fluorite-type strontium chloride, hole carriers; HSE06 + SOC; Seebeck coefficient α for a doping density of 1e+18/cm³ at 900 K: 812 uV/K; Seebeck coefficient α for a doping density of 1e+19/cm³ at 900 K: 614 uV/K; Seebeck coefficient α for a doping density of 1e+20/cm³ at 900 K: 417 uV/K; Seebeck coefficient α for a doping density of 1e+21/cm³ at 900 K: 227 uV/K
NbCaF6 (C2/m, no. 12); r2SCAN; net magnetic moment μ: 0.12 μ_B/atom
Mg6SiO8 (Fm-3m); r2SCAN; vibrational frequency with the highest IR intensity: 432 1/cm; intensity of the strongest IR band: 4980 km/mol; combined IR intensity of all vibrational modes: 9269 km/mol; max. polar LO freq.: 806 1/cm
CdAg2SiTe2Se2 (C2, no. 5); HSE06 + SOC; conductivity-to-relaxation-time ratio (undoped, most conductive direction, 600 K): 3.5e-05 ×10¹⁸ per Ω m s; conductivity-to-relaxation-time ratio (undoped, most conductive direction, 900 K): 0.0035 ×10¹⁸ per Ω m s; relaxation-time-normalized conductivity at 600 K (undoped, second-highest principal value): 3.4e-05 ×10¹⁸ per Ω m s; relaxation-time-normalized conductivity at 900 K (undoped, second-highest principal value): 0.0034 ×10¹⁸ per Ω m s; undoped electrical conductivity over relaxation time along the third principal axis at 600 K: 3e-05 ×10¹⁸ per Ω m s; undoped electrical conductivity over relaxation time along the third principal axis at 900 K: 0.0030 ×10¹⁸ per Ω m s
AlPtCa2O6 (P2_1/c, no. 14); r2SCAN (remark: without LO-TO splitting); highest-frequency Γ mode without LO–TO splitting: 746 1/cm
C2H14Mn2N2O10P2 (P1, no. 1); r2SCAN+U+rVV10 and HSE06 (remark: signs depend on the cell's orientation); d11: -1.1 pC/N; d12: -4.3 pC/N; d13: -0.5 pC/N; d14: 9.2 pC/N; d15: -1.4 pC/N; d16: -13.5 pC/N
La3Mg2Ag3In (Amm2); r2SCAN; plasma frequency: 3.0 eV; r.m.s. band velocity at the Fermi level: 0.31 ×10⁶ m/s; spin-summed Fermi-level DOS: 0.95 per eV per atom; λ_e-ph: 0.65; transport electron-phonon coupling constant: 0.67; phonon energy at 50% of the integrated transport EPC strength λ_tr: 8.1 meV
ZrTi2Ga4 (I4/mmm); r2SCAN; mean onsite force constant of the zirconium atoms: 122 N/m; mean onsite force constant of the titanium atoms: 167 N/m; mean onsite force constant of the gallium atoms: 125 N/m
CuZrGe2 (P4/nmm, no. 129); r2SCAN; orientation-averaged linear expansion coefficient α(300 K): 11.1 ×10⁻⁶ K⁻¹; average linear thermal expansion coefficient between 300 and 1000 K: 11.6 ×10⁻⁶ K⁻¹; full-QHA average linear expansion coefficient α at room temperature: 11.8 ×10⁻⁶ K⁻¹; average Gruneisen parameter at room temperature: 1.72; isochoric temperature derivative of pressure at room temperature: 4.1 MPa/K; zero-point lattice expansion ΔV/V: 0.42 % of volume
CdHg4TeSe4 (I-4m2, no. 119); r2SCAN+rVV10; formation energy from the elements: -0.31 eV atom⁻¹
Ni3O4 (Cmmm, no. 65); r2SCAN+U; u_rms(Ni) along a at 298 K: 0.061 Å; root mean square displacement (RMSD) of Ni along the crystallographic b axis at 298 K: 0.061 Å; rms displacement of Ni along c at 298 K: 0.055 Å; u_rms(O) along a at 298 K: 0.068 Å; root mean square displacement (RMSD) of O along the crystallographic b axis at 298 K: 0.065 Å; rms displacement of O along c at 298 K: 0.064 Å
orthorhombic lanthanum scandate (Pnma, no. 62), electrons in the conduction band; r2SCAN + SOC; Seebeck coefficient α for a doping density of 1e+18/cm³ at 600 K: -649 uV/K; Seebeck coefficient α for a doping density of 1e+19/cm³ at 600 K: -451 uV/K; Seebeck coefficient α for a doping density of 1e+20/cm³ at 600 K: -261 uV/K; Seebeck coefficient α for a doping density of 1e+21/cm³ at 600 K: -122 uV/K
Mo2LaRbO8 (P4/nnc, no. 126); r2SCAN; average Rb vibrational frequency ω_av: 72 1/cm; average La vibrational frequency ω_av: 130 1/cm; average Mo vibrational frequency ω_av: 291 1/cm; average O vibrational frequency ω_av: 422 1/cm
Ca12Al14O33 (C12A7) (I-4, no. 82); r2SCAN; high-frequency relative permittivity: 2.68; optical refractive index: 1.64; birefringence magnitude: 0.006; below-bandgap Fresnel reflectance: 0.058; electronic polarizability α_e: 73.5 Å³ per formula unit; max. polar LO freq.: 935 1/cm [lab value: Ca12Al14O33 (cubic, I-43d): refractive index = 1.608 (at 589 nm, may contain some hydroxyl)]
LaAu2S4O16 (C2/m, no. 12), at 300 K; r2SCAN; frequency at which the normalised accumulated lattice thermal conductivity for 100 nm crystallites reaches 50%: 47 1/cm; frequency at which the normalised accumulated lattice thermal conductivity for 100 nm crystallites reaches 90%: 215 1/cm
ZrMnTe3 (P2_1/m, no. 11), at 600 K; r2SCAN+rVV10; third-order anharmonic force in classically sampled thermal configurations as a percent of the harmonic force: 25; percentage of the inverse lifetime of heat-carrying phonons due to four-phonon collisions: 12; wave-like tunneling share of κ_L in percent: 21